compound  system  method  remark  segregation energy from its most stable site in bulk Mo (negative if bound) (most stable site) [eV]
Mg in the core of the Σ5 (001) CSL twist boundary in bcc Mo  1.01 solute atoms per nm²  GGA-PBEsol  the same calculation in r2SCAN missed its lab check  -0.26